crystal & symmetry & case & functional & remark & result \\
\hline
O/Ru(0001) & - & 1.7 × 10¹⁴ O atoms/cm², lowest-energy position & RPBE on rescaled rev-vdW-DF2 geometries & the same calculation in rev-vdW-DF2 missed its lab check on pure metals & binding energy of O on the surface with respect to gaseous H$_2$O − H$_2$ (negative when exothermic) -0.24 eV \\
HfCuSi2 & P4/nmm & r2SCAN structure & r²SCAN + SOC & - & a-axis ρ₀λ figure of merit in the constant-mean-free-path approximation 13.1 ×10⁻¹⁶ Ω m²; resistivity–mean free path product for transport along c, constant-λ approximation 20.6 ×10⁻¹⁶ Ω m²; product of bulk resistivity and electron mean free path ρ$_{0λ}$ (constant λ, conductivity averaged over directions) 14.9 ×10⁻¹⁶ Ω m² \\
hydrogenated amorphous silicon nitride (SiN:H) with 20% H (modelled as Si44N62H26) & - & reaction Si-H + HF → Si-F + H2 of one molecule with one Si-H bond, at one 1.49 Å bond picked as typical, with the attacked Si bonded to 1 H and 3 N, and the leaving H to 1 Si & rev-vdW-DF2 on r²SCAN+rVV10 geometries & not checked against measurements; the glass is a bond-switching model & pre-reactive complex energy relative to the separated reactants (free molecule and empty glass) -0.50 eV \\
the reaction TaHCp2* → TaH(Cp)* + (Cp)* on Si-terminated TaSi2(10-12) & - & - & harmonic transition-state theory on RPBE//rev-vdW-DF2 & the barrier may be far too high, as the path may not begin at the reactant's lowest pose & log10(k$_1$/s⁻¹), forward step, T = 200 °C 0.5; log10(k$_1$/s⁻¹), forward step, T = 300 °C 2.6; log10(k$_1$/s⁻¹), forward step, T = 400 °C 4.1; log10 of the reverse reaction rate per site in s⁻¹ at unit coverages and 300 °C -6.8 \\
amorphous SiO$_2$ surface with OH at an areal density of 4.1 nm⁻² & - & C atom (in a molecule with no bond to the surface; bonded to 3 H and C) of intact adsorbed EtSH, areal coverage of 0.69 per square nanometer & r²SCAN+rVV10 & one small patch, and a learned potential made the glass; the surface is metastable, as it has a lower form & bond length d(C-H) 1.09 Å; bond length d(C-C) 1.51 Å; height above the topmost non-hydrogen atom of the adsorbate-free surface -1.2 Å \\
gas-phase reaction SnMe3(iPr) → SnMe3 + iPr & - & - & a collision-limit estimate on ωB97M(2)//PBE0-D3(BJ) & not checked against measurements & log10 of an upper bound on the high-pressure rate constant in s⁻¹ at 200 °C -9.9; log10 of an upper bound on the high-pressure rate constant in s⁻¹ at 300 °C -4.7; log10 of an upper bound on the high-pressure rate constant in s⁻¹ at 400 °C -1.1 \\
hydrogenated a-SiCN containing 39 atom % H (Si$_{36}$N$_{22}$C$_{28}$H$_{54}$ supercell) & - & reaction Si-H + H2O → Si-OH + H2 of one molecule with one Si-H bond, at one 1.48 Å bond picked for a low product, with the attacked Si bonded to 2 H, 1 N and 1 C, and the leaving H to 1 Si & transition-state theory on r²SCAN+rVV10 & not checked against measurements; the glass is a bond-switching model; no tunnelling or back reaction & log10 of the attempt frequency in s⁻¹ at 25 °C, including the zero-point energy factor 12.6; log10 of the rate constant in s⁻¹ from the pre-reaction complex at 400 °C -0.7; log10 of the rate in s⁻¹, normalized per bond, at the equilibrium gas loading for 1 bar and 400 °C -3.7; log10 of the attempt frequency in s⁻¹ at 400 °C, including the zero-point energy factor 11.5; log10 of the rate constant in s⁻¹ from the pre-reaction complex at 900 °C 4.1; log10 of the rate in s⁻¹, normalized per bond, at the equilibrium gas loading for 1 bar and 900 °C 0.3 \\
2nd TS of Mo-O scission in MoO$_3$ wet etching (etchant HF, water solvent, cluster model MoO$_2$(OH)-OMoO$_2$OH) & - & 3 further explicit waters, etchant at 1 mol/L, a path on which the metal first binds the new group; at this point: Mo-O breaks & B3LYP-D4/C-PCM & - & Mo–O_LG distance (LG: leaving group) 3.026 Å; magnitude of the imaginary frequency ν‡ 38 1/cm \\